First-principles data

compound, space group, case, method, remark, result
InAlSc3N5, "Cm, no. 8", -, r²SCAN, -, mean bond length at the In site for 6-fold coordination 2.289 Å; mean bond length at the Al site for 6-fold coordination 2.155 Å
NiCo2Fe3, "P-3m1, no. 164", -, MEAM (force field), -, bulk modulus B_0 202 GPa
Al3GaP2Sb2, "R3m, no. 160", "(11-20) face, 10.4 Å film", GGA-PBE, -, E_vac − E_VBM 4.96 eV
In2GaSe2S, Cm, -, PBE+D3, doubtful: it includes the strain energy of another functional's geometry, ΔH_f -0.58 eV atom⁻¹
AuCoMn2, "P4/mmm, no. 123", "(110) face, 4.2 Å film", GGA-PBE, not the ground state, maximum local spin moment 3.586 μB
CuAuNa6O4, "Cmmm, no. 65", "neutral Cu vacancy defect (VCu), 48-atom cell", RPBE, -, total spin moment per cell 0.983 μB; maximum local spin moment 0.332 μB
InGaSbAs, R3m, "(11-20) surface, 10.8 Å film", GGA-PBEsol, -, surface formation energy 0.56 J/m^2
SiGe5N8, "Cc, no. 9", "C dopant on a N site (CN) (site 6 of 8), 1 in 16", MACE-MPA-0 (machine-learned potential), -, substitution energy 2.52 eV